Simulation summary

Hf4C3Si in P63/mmc by PBEsol => lowest zone-center optical phonon frequency (negative if imaginary) 43.19 cm^-1
AlP, sheet by GFN1-xTB (tight binding) => lowest zone-center optical phonon frequency (negative if imaginary) 23.26 cm^-1
SiGe in R3m, -0.5% biaxial strain in the (0001) plane by Tersoff (force field) => lowest zone-center optical phonon frequency (negative if imaginary) 170.6 cm^-1
Cd2AsCl in P3m1 by PBE => lowest zone-center optical phonon frequency (negative if imaginary) 27.21 cm^-1